Formula, Space group, Functional, Remark, Intrinsic Saa(600 K) [μV/K], Intrinsic Saa(900 K) [μV/K], Intrinsic c-axis thermopower at 600 K [μV/K], Intrinsic c-axis thermopower at 900 K [μV/K]
Li3As, "P63/mmc, #194", r²SCAN + spin-orbit coupling, "The undoped crystal's own electrons and holes change the coefficient by 10 μV/K or more up to 10¹⁸ per cm³ at 900 K, and the second set's often at heavier doping and lower temperature too. Those values hang on the gap, and on giving electrons and holes the same relaxation time. r2SCAN usually makes a gap too narrow. HSE06 gives these bands a gap of 1.08 eV", -251, -171, -768, -549